{"formula": "polar Pca2_1 Hf0.5Zr0.5O2(111) slab between the (0001) faces of two ruthenium electrodes shorted together", "case": "ordered alloy, 6 cation layers thick, Ru (hcp) strained to the film's in-plane lattice, single up-polarized domain, abrupt interfaces, polarization zero at cubic fluorite, top interface enriched by 1/2 N per topmost cation", "xc": "r2SCAN+rVV10", "remark": "not checked against measurements; includes any change in the interface's reconstruction", "energy change from the stoichiometric interface (relative to N2 at 0 K, uncorrected) [eV per N added]": -1.15}